When Pb$_4$Sn$_4$Se$_2$SbTe$_5$ (R3m, No. 160) (intermediate defect pair) is calculated with DFT (r2SCAN) (remark: doubtful: the cell may not be fully relaxed), the interaction energy of the pair (negative for attraction) is 0.103 eV.
When Rb$_2$GeClBr$_3$ (Immm, No. 71) is calculated with vdW-DF2, the mean electron mass is 0.24 electron masses.